Computed values

crystal, case, functional, remark, result
"GaN (wurtzite), Li content 12.5% and Hf content 25% of cation sites", "zero pressure, single Ga₃₀Hf₁₂Li₆N₄₈ SQS realization, uniform (no nucleation or domain walls) switching through the layered hexagonal structure", r²SCAN, not checked against measurements, "ferroelectric switching barrier 155.0 meV per formula unit; ΔE(reversed − initial), same dopant site occupancy -3.6 meV per formula unit; ½ΔP on switching, c-axis component 111.5 μC/cm²"
wurtzite GaN with Lu on 33.3% of the cation sites, "(0001) film at +3% biaxial strain, one quasi-random Ga32Lu16N48 cell, lowest unconstrained path found for polarization reversal in 48 formula units", GGA-PBEsol, not checked against measurements, ferroelectric switching barrier 58.9 meV per formula unit